Sc2InYN4 (space group Pmm2) was studied in DFT (r2SCAN) (remark: doubtful: it includes the strain energy of another functional's geometry), where its E_mix (ref. YScN2 and InScN2, both Pmmn) equals 7.835 meV/atom.